HSE06 ΔSCF on r2SCAN geometries gives a tellurium monovacancy next to phosphorus substituting for tellurium in CdTe (charge +1, atom: Te with 4 Cd at 2.76 to 2.88 Å, 4.7 Å from the defect) (remark: such values missed their lab check, which had only other elements) a Te 3d binding energy shift with respect to the pristine bulk of 0.43 eV.
HSE06 ΔSCF on r2SCAN geometries gives tellurium substituting for arsenic next to carbon substituting for arsenic in CuAu-I ordered In$_{0.5}$Ga$_{0.5}$As (In and Ga in alternate (001) planes (the real alloy is mostly random), charge 0, atom: Te with 2 Ga at 2.74 to 2.85 Å and 2 In at 2.84 Å, part of the defect) (remark: such values missed their lab check, which had only other elements; one k-point can split like atoms by about 0.3 eV) a Te 3d BE shift referenced to the tellurium-on-arsenic defect with charge +1 of -0.34 eV.